HSE06 ΔSCF on r2SCAN+rVV10 geometries predicts that a Cl atom (bonded to Al, and to Si of the surface; one of 2 alike) of intact adsorbed AlMeCl2 on clean (100) surface of silicon with p(2×2) ordering of buckled dimers (θ = 0.85 nm⁻²) (remark: not checked against measurements; at best metastable, as a reacted form is lower) has a core-level Cl 2p3/2 binding-energy shift (relative to Cl bonded to Al in gaseous AlMeCl2) of -1.08 eV. optB86b-vdW predicts that double-layer α-In2Se3 with an AcBbA lower layer (4-fold side up) and a BcCaB upper layer (4-fold side down) (biaxial strain of -2%, stacking sequence read from the bottom up, capital letters denote anions) (remark: not checked against measurements; a layer's own planes slip at some shifts, so it may keep its form only by symmetry) has an electrostatic potential jump from the vacuum below to the vacuum above of -15.3 mV, an interlayer shear mode frequency in the rigid-layer approximation of 11.3 cm⁻¹, a rigid-layer breathing mode frequency of 20.7 cm⁻¹ and a change in average atomic-site electrostatic potential from the bottom layer to the top layer of -15.4 mV. r2SCAN+rVV10 predicts that Ag_4 on TiN(111) with the next N plane completely substituted by F (non-reacted adsorption configuration) (remark: this method missed its lab check; a larger cell may hold a lower, longer shape; an idealized termination; the flat form isn't level) has an energy of the heaped or upright form less the flat-lying form of 0.00 eV. r2SCAN-D4/SMD//B3LYP-D4 predicts that the aqueous cleavage of the Si-H bond of SiH(SiH3)2-H (a cluster model of silicon) by OH⁻ (4 further explicit waters, etchant at 1 mol/L, associative path) (remark: this method missed its lab check; in ωB97M-V/SMD it lies below a neighboring minimum, so is no barrier from that side) has a ΔG(TS3, H transfer) vs. separated reactants at 25 °C of 42.7 kJ mol⁻¹. B2GP-PLYP-D3(BJ)//ωB97X-D3(BJ) gives the gas-phase dissociation Et2O → CH3CH2OCH2 + CH3 (parent molecule: diethyl ether) (remark: not checked against measurements) a 0 K bond dissociation energy of 3.57 eV. HSE06 hybrid DFT predicts that missing O atom with N added, near the boundary of amorphous Al2O3 on amorphous InGaZnO4 (in the amorphous InGaZnO4, 2.4 Å away from interface 1) (remark: one site in one model; the glass itself may hold the carrier; includes a wider rearrangement of the stack; its depth differs with its charge; this method missed its lab check) has a (+3/+1) charge transition level above the VBM of amorphous InGaZnO4 of 1.77 eV. HSE06 hybrid DFT gives Ga_Se in free-standing monolayer 2H-WSe2 (remark: a lower bound, as the guest's own compounds aren't counted; not checked against measurements) a defect formation energy in the neutral charge state, W-rich limit, elemental solid Ga reference of 2.57 eV and a defect formation energy in the neutral charge state, Se-rich limit, elemental solid Ga reference of 3.54 eV. HSE06 (partly with r2SCAN force constants) + T-matrix and Boltzmann transport predicts that a substitutional Mo dopant in diamond (carbon) (charge state +1, 1 unpaired electron, free-carrier scattering neglected) (remark: the same calculation in r2SCAN missed its lab check on dopants that give free carriers; leaves out scattering by the defect's spin or reorientation; rough, as its electronic state depends on the k-points) has a κph (T = 300 K, n_def = 1 × 10¹⁷ cm⁻³) of 2530 W m⁻¹ K⁻¹, a kL (300 K, defect conc. 1e18 cm⁻³) of 2210 W m⁻¹ K⁻¹, a lattice thermal conductivity κl (300 K, 1e19 defects/cm³) of 1290 W m⁻¹ K⁻¹ and a lattice heat conductivity for 1 × 10²⁰ defects per cubic centimetre at room temperature of 339 W m⁻¹ K⁻¹. B3LYP-D4/C-PCM gives the silicon nitride wet-etch step in which H2O cleaves the Si-N bond of the model cluster Si(OH)3-NHSiH3 in aqueous solution (3 additional explicit water molecules, pure water, associative mechanism) (remark: this method missed its lab check; ωB97M-V's Si-N barriers are far below those from measured etch rates) a ΔG(lower → upper point) at T = 25 °C using the barrier-determining pair from ωB97M-V of 90.9 kJ mol⁻¹. r2SCAN+rVV10 gives the reaction Si-CH3 + NH3 → Si-NH2 + CH4 of one molecule with one Si-CH3 bond in hydrogenated a-SiC containing 42 atom % H (Si40C44H60 supercell) (at one 1.89 Å bond picked as typical, with the attacked Si bonded to 4 C, and the leaving C to 3 H and 1 Si at angles of 111°, 111° and 112° to the bond, with the molecule beside it, before it reacts) (remark: the glass is a bond-switching model) a Bader charge on the attacked Si atom of 2.71 e, a Bader charge of the leaving carbon of -0.71 e, a q_Bader(N of the molecule) of -1.20 e and an atoms-in-molecules (AIM) net charge of the transferred hydrogen of 0.38 e. r2SCAN+rVV10 predicts that a reorganized amorphous HfO2 surface with fluorine after HF adsorption to a coverage of 5.0 nm⁻² (in-plane supercell area: 1.20 nm2) (remark: a rebuilt layer, which a real surface needn't reach; one patch of a glass that a learned potential made) has an average Bader atomic charge before the modification, for lifted surface O bonded to 2 of the added H of -1.28 e, a post-modification mean Bader charge, lifted surface O bonded to 2 added H of -1.23 e, an O–Hf bond length before modification, averaged over the intact back bonds of raised surface O bonded to 2 added H of 1.955 angstrom and an avg. O–Hf backbond length, post-modification (intact bonds only, raised surface O with 2 added H attached) of 2.208 angstrom. r2SCAN meta-GGA predicts that Cl on Cu's site at the intrinsic stacking fault on (111) in Cu (Fm-3m) (remark: this method missed its lab check) has a change in fault energy per 1% of sites, estimated for a dilute random solid solution of -10.1 mJ/m². r2SCAN+rVV10 predicts that the reaction Si-H* + MoOCl4 → Si-Cl* + MoHOCl3 on 4H-SiC(0001), with one H on each top Si atom (0.98 nm² cell) (remark: this method missed its lab check on barriers; on the hexagonally stacked one of this polytype's two terraces) has an apparent activation energy relative to the separated reactants of 1.49 eV. r2SCAN meta-GGA gives an In atom (bonded to 5 O; to 6 O without the defect; 2.47 Å from the defect) at an O vacancy holding one H (charge -1; as H on metal; the missing O was bonded to 3 In and 1 Zn; nearest metals Zn at 1.7 Å, In at 2.1 Å, In at 2.4 Å, In at 2.5 Å and In at 3.5 Å) in amorphous In-Ga-Zn oxide (In:Ga:Zn = 3:1:2) (remark: such values missed their lab check, which had only other elements; a learned potential made the glass; it may ionize in a larger cell; metals trap two of the electrons, and in HSE06 such forms are almost never as stable as charge +1) a ¹¹⁵In quadrupolar coupling constant C_Q of -91 MHz and an EFG asymmetry parameter η of 0.64. ωB97M-V without VV10//ωB97X-D3(BJ) gives gaseous W(CO)(PH3) (name: carbonyl(phosphine)tungsten) (remark: not checked against measurements) a mean static electronic polarizability ⟨α⟩ of 16.5 Å³. DD-PBE0 + transition-state theory with r2SCAN prefactors gives an O vacancy in amorphous InGaZnO4 (cooled at 270 K/ps) (168-atom sample no. 2) (remark: a learned potential made the glass; not checked against measurements; corrected for the glass's own relaxation) a log10 D_eff [cm²/s] (T = 100 °C, EF = CBM, trapping at q = 0) of -26.9, a log10 D_eff [cm²/s] (T = 200 °C, EF = CBM, trapping at q = 0) of -20.7, a log10 D_eff [cm²/s] (T = 300 °C, EF = CBM, trapping at q = 0) of -16.7 and a log10 D_eff [cm²/s] (T = 400 °C, EF = CBM, trapping at q = 0) of -14.0. PBEsol + transition-state theory with r2SCAN vibrations gives Cu3Al (Pmmn) (0.2 at.% Cu excess, a < b) (remark: the same calculation in r2SCAN missed its lab check on diffusion in compounds; leaves out a mechanism that could be faster; a lower path may exist) an activation energy for net-transport (not tracer) diffusion of Al along the a axis at 300 °C of 2.54 eV, a log10 of the mass-transport (non-tracer) diffusion coefficient of Al along the a axis in cm²/s at 100 °C of -32.7, a log10 of the mass-transport (non-tracer) diffusion coefficient of Al along the a axis in cm²/s at 300 °C of -22.1 and a log10 of the mass-transport (non-tracer) diffusion coefficient of Al along the a axis in cm²/s at 400 °C of -18.7. r2SCAN meta-GGA predicts that the 12 O atoms (those within 4 Å of the defect) at interstitial H (charge -1; as H on metal; nearest metals Ga at 1.8 Å, In at 2.0 Å, Zn at 2.5 Å, In at 3.1 Å and Ga at 3.2 Å) in a-In–Ga–Zn–O with cation ratio In:Ga:Zn = 2:1:1 (remark: not checked against measurements; a learned potential made the glass; usually not the lowest form at this charge; without the cell's charged background, about 0.2 eV higher per unit of positive charge) has an average defect-induced change in the initial-state O 1s binding energy of the same atoms of -0.05 eV. r2SCAN+rVV10 predicts that Ru_5 on clean TiC(100) (most stable three-dimensional or standing geometry) has a shortest Ru-Ru distance in the cluster of 2.53 angstrom, a shortest bond length to surface C of 2.07 angstrom, a Q_Bader of the cluster of 0.31 e, a Σm_Hirshfeld over the cluster atoms (spin only) of 2.0 Bohr magnetons and an adhesion energy relative to the free cluster frozen in its supported geometry (positive = bound) of 12.10 eV. LC-ωPBE-D3(BJ)/SMD//B3LYP-D4 with no outer waters predicts that the aqueous conversion of [Fe(C2H3O3)(H2O)4]²⁺ (octahedral, sextet, ligand bound by 1 alcohol O and 1 carboxyl O, protonated at carboxyl O) to [Fe(C2H3O3)(H2O)4]²⁺ (octahedral, sextet, ligand bound by 1 alcohol OH and 1 carboxyl O, protonated at coordinated alcohol O) (ligand, in any protonation state: glycolate) (remark: not checked against measurements) has a standard free energy change ΔG° at 25 °C of 5.7 kJ mol⁻¹. RPBE//rev-vdW-DF2 gives the reaction RhCl(CO)2* → RhCl(CO)* + CO* on Rh(111) precovered with 6.0 Cl per nm² (1.01 nm² cell) (remark: an adsorbed state may be short-lived) a reaction barrier measured from the adsorbed reactant of 0.54 eV. r2SCAN with HSE06 band edges gives Au incorporated on the Al sublattice in InAl7N8 (Cm) (ordered alloy, 4-fold N-coordinated 4b site, mean host bond length 1.90 Å, μ(Au) = -0.94 eV and μ(Al) = -3.06 eV with respect to the elements) (remark: not checked against measurements) a ΔEf(q = +2) with the Fermi energy at the VBM of 4.68 eV, a ΔEf(q = -1) with the Fermi energy at the VBM of 7.95 eV, a ΔEf(q = -2) with the Fermi energy at the VBM of 10.83 eV and a defect formation energy E^f for a mid-gap Fermi level of 5.68 eV. optB88-vdW//r2SCAN+rVV10 predicts that the reaction Mo(NtBu)2(NMe2)2 → Mo(NtBu)(NMe2)2* + NtBu* (Mo(NtBu)2(NMe2)2 = bis(tert-butylimido)bis(dimethylamido)molybdenum) at a full inhibitor layer of aniline (bound by aniline → C6H6N* + ½ H2; 2.0 per nm²) on clean W(110) (1.48 nm² periodic slab model) (remark: not checked against measurements; an unconfirmed saddle) has an apparent activation energy relative to the separated reactants of 1.27 eV, an activation energy Ea referenced to the adsorbed state of 2.54 eV and a change in transition-state energy on inhibition, inhibited minus uninhibited, most favourable site on each surface of 5.76 eV. transition-state theory on ωB97M-V//r2SCAN+rVV10 predicts that GeH4 adsorbed on amorphous Si2N2O functionalized with NH2 at 1.7/nm², OH at 3.4/nm² and NH at 3.4/nm² (1.18 nm² periodic slab model) (remark: not checked against measurements; one patch of a glass that a learned potential made; the slab has a lower form) has a kB T² d ln k_des/dT for molecular desorption at 250 °C of 0.22 eV, a log10 k_des (k_des in s⁻¹) for desorption of the intact molecule at 150 °C of 11.6, a log10 k_des (k_des in s⁻¹) for desorption of the intact molecule at 250 °C of 12.1, a log10 k_des (k_des in s⁻¹) for desorption of the intact molecule at 350 °C of 12.4 and a log10 k_des (k_des in s⁻¹) for desorption of the intact molecule at 450 °C of 12.6. optB88-vdW//rev-vdW-DF2 predicts that the reaction Co(iPr-amd)* → Co* + iPr-amd* on Si-terminated CoSi2(111) (iPr-amd: N,N'-diisopropylacetamidinate) (remark: this method puts whole depositions too far uphill) has a ΔE_rxn (species adsorbed separately) of 0.44 eV. HSE06 hybrid DFT gives N on O's site next to a vacancy of Zn in wurtzite ZnO (P63mc) (charge 0, spin 1/2, about C1 symmetry, nucleus: O with 1 N at 1.37 Å and 2 Zn at 2.06 to 2.07 Å, part of the defect, 1.37 Å from the atom with the most spin) (remark: this charge is never the stable one) a p-projected spin magnetization within the atom's PAW sphere of 0.178 electrons. PBE0-D3(BJ)//ωB97X-D3(BJ) predicts that gaseous RuH4 (name: ruthenium tetrahydride) (remark: not checked against measurements) has a vertical ionization potential of 8.69 eV, an adiabatic ionization energy (AIE) including structural rearrangement of the cation of 7.88 eV, an EA (vertical) of 0.32 eV, an EA_ad of 0.81 eV and a vertical detachment energy of the anion of 1.98 eV. transition-state theory on r2SCAN+rVV10 gives bis(cyclopentadienyl)dihydridomolybdenum adsorbed on a full inhibitor layer of (dimethylamino)trimethylsilane (bound by SiMe3(NMe2) → SiC5H14N* + ½ H2; 2.0 per nm²) on bare Mo(110) (1.54 nm² cell, gas at 10 Pa) (remark: not checked against measurements; it binds more strongly between the inhibitors; rates may be too high at low temperature; with estimated vibrations) a common logarithm of the fraction of sites occupied by the intact molecule at equilibrium at 250 °C, disregarding reactions of -7.7. r2SCAN meta-GGA predicts that an O atom (bonded to 4 In; 1.83 Å from the defect) at interstitial H (charge +1; as a hydroxyl; nearest metals In at 2.6 Å, In at 2.6 Å, In at 3.0 Å, In at 3.1 Å and In at 3.2 Å) in a-In–Ga–Zn–O with cation ratio In:Ga:Zn = 10:1:1 (remark: not checked against measurements; a learned potential made the glass; includes a lasting rearrangement of the glass; without the cell's charged background, about 0.2 eV higher per unit of positive charge; with the core hole its sign may differ) has an initial-state O 1s binding energy relative to the average for oxygen in the defect-free film of 0.04 eV and an initial-state contribution to the O 1s binding energy shift, referenced to the same atom with no defect present of -0.10 eV. transition-state theory with Eckart tunneling on ωB97M-V//ωB97X-D3(BJ) predicts that the gas-phase oxidative addition IrCp(CO) + H2O → IrHCp(OH)(CO) (remark: this method missed its lab check on rates; needs a change of spin, so may be far slower; overstated, as the saddle lies below the reactants; may be far slower at low pressure; strong spin-orbit coupling is left out) has a base-10 logarithm of the bimolecular rate constant in cm³ molecule⁻¹ s⁻¹ for the singlet path at 100 °C in the high-pressure limit of -11.2, a base-10 logarithm of the bimolecular rate constant in cm³ molecule⁻¹ s⁻¹ for the singlet path at 200 °C in the high-pressure limit of -11.8, a base-10 logarithm of the bimolecular rate constant in cm³ molecule⁻¹ s⁻¹ for the singlet path at 300 °C in the high-pressure limit of -12.1 and a base-10 logarithm of the bimolecular rate constant in cm³ molecule⁻¹ s⁻¹ for the singlet path at 400 °C in the high-pressure limit of -12.4. scalar-relativistic Hartree-Fock gives the Ne + Ca system (two neutral atoms in free space) (lowest state found, E(AB) − E(A) − E(B)) (remark: not checked against measurements) an energy relative to the separated atoms at R = 0.9 Å of 72.94 eV, an energy relative to the separated atoms at R = 1 Å of 51.04 eV, an energy relative to the separated atoms at R = 1.1 Å of 36.06 eV, an energy relative to the separated atoms at R = 1.2 Å of 25.08 eV, an energy relative to the separated atoms at R = 1.3 Å of 17.09 eV and an energy relative to the separated atoms at R = 1.4 Å of 11.47 eV. r2SCAN meta-GGA gives one fluorine atom introduced into the amorphous Ta36Si14N50 structure (mean across supercells, equilibrium occupancy θ = 0.5 at the most stable site, ideal F2 gas) (remark: not checked against measurements; a cell of the glass isn't fully settled; a learned potential made the glass) a log₁₀ P (gas pressure P in bar) at 25 °C of -128.5, a log₁₀ P (gas pressure P in bar) at 100 °C of -100.9 and a log₁₀ P (gas pressure P in bar) at 400 °C of -52.0.